First-principles data

GGA-PBE gives ZrHfGe$_{2}$O$_{8}$ in I$\bar{4}$, No. 82 (+1.6% biaxial strain in the (001) plane) a m$_{e}$* of 0.79 m₀.